Mg₂PbRb₃Cl₉ [P3̄m1] by r2SCAN+rVV10 → field gradient Vzz (Pb) -3.71 ×10²¹ V/m², field gradient's asymmetry (Pb) 0.00, field gradient Vzz (Mg) 0.063 ×10²¹ V/m², field gradient's asymmetry (Mg) 0.00, quadrupole coupling size (Mg) 0.304 MHz, highest NQR line (Mg) 0.091 MHz
Ga₃RhY [Pm3̄m] by r²SCAN → field gradient Vzz (Y) 7.55 ×10²¹ V/m², field gradient's asymmetry (Y) 0.00, field gradient Vzz (Rh) 6.20 ×10²¹ V/m², field gradient's asymmetry (Rh) 0.00